{"compound": "InCuGeSe₄", "space_group": "I4̄, No. 82", "method": "HSE06 with spin-orbit coupling", "density-of-states mass of the n side's electrons [mₑ]": 0.23, "theoretical excess of its least direct gap over that gap [eV]": 0.00}
{"compound": "InAsSe", "space_group": "Pnma, No. 62", "method": "HSE06 with spin-orbit coupling", "density-of-states mass of the n side's electrons [mₑ]": 0.40, "theoretical excess of its least direct gap over that gap [eV]": 0.02}
{"compound": "Zn2PN3", "space_group": "Cmc21", "method": "HSE06 with spin-orbit coupling", "density-of-states mass of the n side's electrons [mₑ]": 0.36, "theoretical excess of its least direct gap over that gap [eV]": 0.79}
{"compound": "InMg₂CuS₄", "space_group": "I4̄2m, No. 121", "method": "HSE06 with spin-orbit coupling", "density-of-states mass of the n side's electrons [mₑ]": 0.27, "theoretical excess of its least direct gap over that gap [eV]": 0.00}